Task: estimate the DFT (r2SCAN) result for an O atom (bonded to 2 In, 1 Ga and 1 Zn; to 3 In, 1 Ga and 1 Zn without the defect; 2.87 Å from the defect) at an O vacancy (charge 0; the missing O was bonded to 3 In and 1 Ga; nearest metals In at 1.8 Å, In at 2.0 Å, In at 2.2 Å, Ga at 2.4 Å and Ga at 3.3 Å) in amorphous form of InGaZnO₄ (remark: not checked against measurements; a learned potential made the glass; with the core hole its sign may differ).
Answer: O 1s XPS binding energy shift (initial-state approximation) referenced to the mean of all O sites in the defect-free film 0.21 eV and initial-state ΔBE(O 1s) vs. the same atom without the defect 0.12 eV